First-principles data

| compound | space group | theory | remark | ΔHf [eV atom⁻¹] |
|---|---|---|---|---|
| V2TaZrGe2 | P4mm | WC | doubtful: it includes the strain energy of another functional's geometry | -0.57 |
| Sn2Ca3O7 | Cmmm | r2SCAN+rVV10 | - | -2.38 |
| InSbS3 | Cmc21 | rVV10 | - | -0.49 |
| SnMg2Ca2Ge | Imma | r2SCAN+SOC | - | -0.62 |
| Au2CuLa4Ge | Pmm2 | DFT (PBEsol) | - | -0.62 |
| Li4SO3H4 | Pm | RPA@r2SCAN | - | -1.44 |
| RhScLiP | F-43m | MS2 | - | -0.79 |
| Zn2PdTi | Pmmn | DFT (PBEsol) | - | -0.41 |
| TiGe3C4 | P3m1 | DFT-LDA | - | 0.31 |
| Hg2MgTeSSe | P21 | PET-MAD-S 1.6 (machine-learned potential) | - | -0.61 |
| SnNi6Ta | P4/mmm | DFT (PBEsol) | - | -0.31 |
| InGaKCsCl6 | R3 | r2SCAN meta-GGA | - | -1.64 |